First-principles data

Q: What does OFR2 give for BaIr2BP (space group I4mm)?
A: The density of states within about 0.2 eV of the Fermi level is 0.243 states/eV per atom.

Q: What does LDA give for ordered InSn0.5Ge0.5As (space group P1)?
A: The density of states within about 0.2 eV of the Fermi level is 0.223 states/eV per atom.

Q: What does N12 give for Cs2RbCdF6 (space group C2/m)?
A: The density of states within about 0.2 eV of the Fermi level is 0.935 states/eV per atom.

Task: estimate the LDA result for Mg2Ni3As (space group R-3m).
Answer: density of states within about 0.2 eV of the Fermi level 0.531 states/eV per atom

Task: estimate the r²SCAN result for LaFeGe (space group I41md) (remark: not the ground state).
Answer: density of states within about 0.2 eV of the Fermi level 0.619 states/eV per atom, spin polarisation near the Fermi level -38.73 % and largest spin moment on one atom 2.919 μB

Q: What does TM give for Rh6Al2B (space group Fm-3m)?
A: The density of states within about 0.2 eV of the Fermi level is 0.707 states/eV per atom.

Task: estimate the r²SCAN result for LaMnGa (space group P4/nmm) (remark: not the ground state).
Answer: density of states within about 0.2 eV of the Fermi level 0.636 states/eV per atom, spin polarisation near the Fermi level -14.49 % and largest spin moment on one atom 4.040 μB

Task: estimate the LDA+SOC result for Pd2Au (space group Immm).
Answer: density of states within about 0.2 eV of the Fermi level 1.381 states/eV per atom and mean Fermi velocity 2.785 10⁵ m/s